When PbSnAs2 (R3m, no. 160) is calculated with GGA-PBE (remark: doubtful: the gap is so narrow that the bands may be crossed or inverted), the calculated band gap Eg is 0.14 eV.
We ran GGA-PBEsol on InGaNSb (Pmc21, no. 26) (-1% axial strain in the [001] direction) and found that its calculated band gap Eg is 0.00 eV.